Computed values

formula; system; method; remark; Bader charge averaged over the cations in cation plane 1 [e]; Bader charge averaged over the cations in cation plane 2 [e]; Bader charge averaged over the cations in cation plane 3 [e]; Bader charge averaged over the cations in cation plane 4 [e]; Bader charge averaged over the cations in cation plane 5 [e]; Bader charge averaged over the cations in cation plane 6 [e]
wurtzite-type Al0.67Sc0.33N(0001) capacitor with Ta-terminated TaN(111) electrodes at zero bias; 8 cation planes thick, ordered alloy with zigzag chains of the rarer cation, rock-salt TaN strained to fit the film, abrupt single-domain model, polarized from bottom to top, with one N vacancy in the outermost layer at the bottom interface, one per 55 Å², neutral cell, planes counted from the interface that the polarization points away from; r2SCAN+rVV10; "not checked against measurements; the electrode is strained by up to 5.4%; an electrode reconstructed"; 2.00; 2.23; 2.23; 2.23; 2.23; 2.23
MFM capacitor at 0 V (ferroelectric: Pca21 HfO2 (111), both electrodes: Cr (111)); 6 cation monolayers, strained bcc Cr fitted to the film, sharp single-domain model, polarization zero in cubic fluorite, layer 1 at the interface polarization points away from; r2SCAN+rVV10; "not checked against measurements; the electrode is strained by up to 5.6%"; 2.52; 2.66; 2.66; 2.66; 2.66; 2.42
a shorted capacitor of wurtzite ZnO (0001) between W-ended WN(0001) electrodes; 8 cation planes thick, NiAs-type WN strained to fit the film, single domain, planes counted from the interface that the polarization points away from; r2SCAN+rVV10; "not checked against measurements; an interface reacted"; 0.39; 1.25; 1.27; 1.26; 1.26; 1.25
a shorted capacitor of polar (Pca21) Hf0.5Zr0.5O2 (001) on Ti-ended TiN(111) and under Pd(111); 8 cation planes thick, ordered alloy, rock-salt TiN and fcc Pd strained to fit the film, abrupt single-domain model, polarization counted from cubic fluorite, polarized away from the top interface, planes counted from the interface that the polarization points away from; r2SCAN+rVV10; "not checked against measurements; the top electrode is strained by up to 5.4%; the film became distorted at an interface"; 2.57; 2.67; 2.67; 2.67; 2.67; 2.65
PbZr0.5Ti0.5O3(001) thin-film capacitor (polar tetragonal P4mm phase) with O-terminated IrO2(101) electrodes at zero bias (short circuit); 11 cation planes thick, ending in PbO, ordered alloy, rutile IrO2 strained to fit the film, single domain, planes counted from the interface that the polarization points away from; r2SCAN+rVV10; "not checked against measurements; the electrode is strained by up to 5.9%; an interface reacted"; 1.55; 2.43; 1.41; 2.45; 1.40; 2.46
wurtzite-type Ga0.67Sc0.33N(0001) capacitor with C-terminated TaC(111) electrodes at zero bias; 8 cation layers, cation-ordered alloy with the minority species in zigzag chains, rocksalt-structured TaC strained into lattice match with the film, sharp-interface monodomain model, layers indexed from the interface at the tail of P; r2SCAN+rVV10; not checked against measurements; 1.68; 1.69; 1.70; 1.70; 1.70; 1.69
shorted capacitor of wurtzite Al0.67Sc0.33N (0001) on Pt(111) and under Hf-ended HfN(111); 8 cation planes thick, ordered alloy with zigzag chains of the rarer cation, fcc Pt and rock-salt HfN strained to fit the film, abrupt single-domain model, polarized away from the top interface, planes counted from the interface that the polarization points away from; r2SCAN+rVV10; not checked against measurements; 2.20; 2.22; 2.23; 2.23; 2.23; 2.23
Pt(111)/wz-AlN(0001)/Pt(111) heterostructure under short-circuit conditions; 8 cation planes thick, fcc Pt strained to fit the film, abrupt single-domain model, with 1/3 N removed for each outermost cation at its top interface, polarized toward the top interface, planes counted from the interface that the polarization points away from; r2SCAN+rVV10; "not checked against measurements; an electrode reconstructed"; 2.40; 2.40; 2.40; 2.40; 2.40; 2.40
Mo(110)/wz-Al0.67Sc0.33N(0001)/Mo(110) heterostructure under short-circuit conditions; 8 cation planes thick, ordered alloy with zigzag chains of the rarer cation, bcc Mo strained to fit the film, single domain, with Ga in place of all the outermost cations at its top interface, polarized toward the top interface, planes counted from the interface that the polarization points away from; r2SCAN+rVV10; not checked against measurements; 2.20; 2.24; 2.24; 2.24; 2.24; 2.24
a shorted capacitor of wurtzite Al0.67Sc0.33N (0001) between Ru(0001) electrodes; 8 cation planes thick, ordered alloy with zigzag chains of the rarer cation, hcp Ru strained to fit the film, abrupt single-domain model, with 1 N added for each outermost cation at its top interface, polarized away from the top interface, planes counted from the interface that the polarization points away from; r2SCAN+rVV10; not checked against measurements; 2.23; 2.23; 2.23; 2.23; 2.23; 2.23